DFT results

| Compound | System | Method | Remark | Result |
|---|---|---|---|---|
| dried amorphous SiO2, with strained, exposed Si and 1.4 free OH per nm² | C atom (bonded to H, 2 C and Mo; one of 12 alike) of intact adsorbed Mo(C6H6)2, coverage 0.69 per nm² | r2SCAN ΔSCF on r2SCAN+rVV10 geometries | not checked against measurements; one small patch, and a learned potential made the glass; the surface is metastable, as it has a lower form | core-level C 1s binding-energy shift (relative to C bonded to H, 2 C and Mo in gaseous Mo(C6H6)2) 1.20 eV; initial-state part of the C 1s shift (relative to C bonded to H, 2 C and Mo in gaseous Mo(C6H6)2) 1.88 eV; final-state (screening) part of the C 1s shift (relative to C bonded to H, 2 C and Mo in gaseous Mo(C6H6)2) -0.68 eV |
| adsorbate-free Ir(111) | C atom (in C3NiO3; bonded to O and Ni) of the adsorbed product of the step Ni(CO)4 → Ni(CO)3* + CO*, surface coverage 0.98 nm⁻² | r2SCAN ΔSCF on r2SCAN+rVV10 geometries | not checked against measurements; the product may have lower forms | C 1s CLS with the bare substrate's work function added, vs. gaseous Ni(CO)$_4$ (C site bonded to O and Ni) -2.63 eV; initial-state part of the C 1s shift (relative to C bonded to O and Ni in gaseous Ni(CO)4, after adding the adsorbate-free surface's work function) 0.25 eV; final-state (screening) part of the C 1s shift (relative to C bonded to O and Ni in gaseous Ni(CO)4, after adding the adsorbate-free surface's work function) -2.88 eV |